First-principles data

1. Ac2O3 (P-3m1), (01-11) surface: r2SCAN meta-GGA IE (semilocal DFT) 4.89 eV, electron affinity (semilocal DFT) 0.81 eV
2. Sc4NiAu3Pb4 (P63mc): r2SCAN meta-GGA ρ_calc 10.49 g/cm3, energy relative to the most stable decomposition products 93 meV/atom, energy of cohesion 4.06 eV per atom, total DOS at the Fermi energy 0.32 per eV per atom
3. BaCd4Al12TeSe8S12 (Fmm2, No. 42): r2SCAN meta-GGA formation energy per atom -1.11 eV per atom
4. Ta6In3C4 (R3m): r2SCAN meta-GGA formation energy per atom -0.53 eV per atom
5. Be3TeSe2 (Cmc2_1, No. 36), carriers: holes: HSE06 with spin-orbit coupling where it matters, averaged at 300 K, over all directions HSE06 mean hole effective mass m_h* 0.55 m_0
6. Na5Nd4Au(BO3)6 (Cm, No. 8): HSE06 hybrid DFT (remark: 4f levels left out) calculated VBM–CBM gap 4.90 eV
7. LiLaTiO4 (P4/nmm, No. 129): r2SCAN meta-GGA total magnetic moment per atom 0.00 μ_B/atom
8. Gd2Hf2O7 (Fd-3m), (211) surface, against: SiC: band alignment (HSE06, as a correction to r2SCAN) (remark: a learned potential puts a cut that couldn't be used 0.49 J/m² lower) CBO with respect to cubic SiC (HSE06) 2.72 eV, HSE06 valence band offset (hole barrier) from cubic SiC 0.06 eV, HSE06 barrier height min(Φ_e, Φ_h) from SiC (cubic) for the most stable surface orientation 0.06 eV
9. Ca3Ga2Te2O12 (I-42d, No. 122): r2SCAN (on a learned potential's structures, which DFT didn't relax again where its forces were small, with any size correction from that potential's own relaxations) E_m (Cu_i, lowest-barrier path) 1.88 eV
10. Ba24HgHf5O34(O2) (P1, No. 1): r2SCAN0 calculated VBM–CBM gap 3.93 eV
11. Cs8TaNbAs2S6 (R3, No. 146): HSE06+D3 calculated VBM–CBM gap 2.68 eV
12. FeZr4Ru3Te4 (P-43m, No. 215): r2SCAN+rVV10 calculated VBM–CBM gap 1.20 eV